Computed values

Calculations on Cu_Te^0 in Cu2ZnSiSe3Te [Cm] (32-atom cell) with r2SCAN+D3(BJ)-ATM (remark: doubtful) yield a net spin moment of the cell of 0.333 μB and a largest spin moment on one atom of 0.042 μB. With r²SCAN, we obtain for V_Al^0 (site 3 of 4) in Sc2GaAl5N8 [Cm] (32-atom cell) (remark: doubtful) a net spin moment of the cell of 3 μB.